[harmonic transition-state theory on r2SCAN+rVV10//rev-vdW-DF2] the reaction SiH3OCH3* → SiH2OCH3* + H* on Si-terminated NbSi2(10-12) (remark: the same calculation in rev-vdW-DF2 missed its lab check on barriers; the surface itself rearranges): log10(k_rev/s⁻¹) at 300 °C, per site at unit coverages = 7.5
[harmonic transition-state theory on rev-vdW-DF2] surface reaction Al(CH3)2BrCl(ads) + TiBr3(ads) → Ti(CH3)Br3(ads) + Al(CH3)BrCl(ads) on Al-terminated Al3Ti(110) (remark: this method missed its lab check on barriers; the saddle is only one stage's, and another may be higher; DFT didn't follow the whole path): log10(k_rev/s⁻¹) at 300 °C, per site at unit coverages = 0.1
[harmonic transition-state theory on optB88-vdW//rev-vdW-DF2] decomposition of surface-bound SiHF to surface-bound SiH and fluorine adatom on Ru(0001) (remark: the same calculation in rev-vdW-DF2 missed its lab check on barriers; the barrier may be far too high, as the path may not begin at the reactant's lowest pose): log10(k_rev/s⁻¹) at 300 °C, per site at unit coverages = 9.6
[harmonic transition-state theory on optB88-vdW//rev-vdW-DF2] the reaction NH3* + F* → NH2* + HF* on Rh(111) precovered with 6.0 N per nm², 1.01 nm² cell (remark: the same calculation in rev-vdW-DF2 missed its lab check on clean surfaces' barriers; the layer rearranges into a lower form than its reference; the layer has a lower arrangement that the search missed): log10(k_rev/s⁻¹) at 300 °C, per site at unit coverages = 8.1
[harmonic transition-state theory on rev-vdW-DF2] decomposition of surface-bound SiH2I to surface-bound SiH2 and iodine adatom on Mo(111) (remark: this method missed its lab check on barriers; no saddle, as the path falls straight to the products; a reactant or product has no intact minimum): log10(k_rev/s⁻¹) at 300 °C, per site at unit coverages = 0.8
[harmonic transition-state theory on rev-vdW-DF2] HfHCl(a) → HfCl(a) + H(a) on HfN(100)-Hf/N (remark: this method missed its lab check on barriers; the program warned about an electronic state): log10(k_rev/s⁻¹) at 300 °C, per site at unit coverages = 9.7
[harmonic transition-state theory on RPBE//rev-vdW-DF2] dissociation of BH2N(C(CH3)(NCH3))(CH3)* into BHN(C(CH3)(NCH3))(CH3)* and H* on Cu(111): log10(k_rev/s⁻¹) at 300 °C, per site at unit coverages = 10.4, log10 of the probability of reaction per surface impingement from the gas at 300 °C = -14.2
[harmonic transition-state theory on rev-vdW-DF2] breakdown of W(C2H4)Br4 already adsorbed on tungsten (110) into WBr4* and C2H4* (remark: this method missed its lab check on barriers; only an estimate, as no saddle converged; a reactant or product has no intact minimum): log10(k_rev/s⁻¹) at 300 °C, per site at unit coverages = 2.7
[harmonic transition-state theory on optB88-vdW//rev-vdW-DF2] *MoO(NH3)Cl → *MoOCl + *NH3 on β-Mo2N(001) (Mo/N-terminated) (remark: the same calculation in rev-vdW-DF2 missed its lab check on barriers; the program warned about an electronic state): log10(k_rev/s⁻¹) at 300 °C, per site at unit coverages = 6.3
[harmonic transition-state theory on r2SCAN+rVV10//rev-vdW-DF2] conversion of adsorbed AlH(CH3)2F and adsorbed RhF5 into adsorbed Rh(CH3)F5 and adsorbed AlH(CH3)F on Al/Rh-terminated RhAl(110) (remark: the same calculation in rev-vdW-DF2 missed its lab check on barriers; only an estimate, as no saddle converged): log10(k_rev/s⁻¹) at 300 °C, per site at unit coverages = 13.1
[harmonic transition-state theory on r2SCAN+rVV10//rev-vdW-DF2] reaction TiCl4* + Al* → TiCl3* + AlCl* on Al-terminated γ-TiAl(110) (remark: the same calculation in rev-vdW-DF2 missed its lab check on barriers; the energy of spin polarization is rev-vdW-DF2's; the saddle is only one stage's, and another may be higher; DFT didn't follow the whole path; the slab's lower magnetic state isn't used): log10(k_rev/s⁻¹) at 300 °C, per site at unit coverages = 5.6
[harmonic transition-state theory on rev-vdW-DF2] bond scission in SiH3I* yielding SiH3* + I* on TiSi2(111) (Strukturbericht C54, Si-terminated, 15.4 preadsorbed Si* per nm²), simulation cell of 1.36 nm² in the surface plane (remark: this method missed its lab check on clean surfaces' barriers; the surface itself rearranges; the layer rearranges into a lower form than its reference; the layer is metastable): log10(k_rev/s⁻¹) at 300 °C, per site at unit coverages = -4.5